When monoclinic TmMoO$_4$F [P2$_1$/c] is calculated with r²SCAN, the volume is 13 A^3/atom. When orthorhombic CdNiSnO$_4$ [Imma] is calculated with r2SCAN+U, the volume is 13 A^3/atom. We ran r²SCAN on monoclinic KZnUN$_3$ [P2$_1$/m] and found that its volume is 17 A^3/atom. We ran r2SCAN+rVV10 on orthorhombic FrZnCmSe$_3$ [Cmcm] and found that its volume is 31 A^3/atom.